Calculated properties

HISS gives a vacancy on the Ga site near the interface of SiO2 and GaN (1-100) (interface 2, 4.3 Å into GaN, 4×N coordination) (remark: one site in one model; shallow levels aren't counted; the defect moves or rebonds away from this site) a stable charge with the Fermi level at the VBM of GaN of 4 e and a stable charge with the Fermi level at the CBM of GaN of -3 e.
HISS gives an N vacancy with added 2 H near the interface of Si3N4 on the polar faces of GaN (5.1 Å into the amorphous Si3N4 from interface 1, the Ga face, (0001), of GaN against Si3N4) (remark: one site in one model; shallow levels aren't counted; the passivant doesn't stay bonded at the defect; includes a wider rearrangement of the stack) a stable charge with the Fermi level at the VBM of GaN of 3 e and a stable charge with the Fermi level at the CBM of GaN of 1 e.